LuYO₄ [No. 8] by HSE06 => calculated band gap 5.90 eV
ReZrSe4 [Cmmm], on the lattice of ReTiSe4 by PBEsol => calculated band gap 0.00 eV